AuRb₂Cl (R3̄m)
functional: DFT (LDA)
volume: 35 Å³ per atom

BaLa2HfO6 (R3)
functional: DFT (PBEsol)
static dielectric constant: 20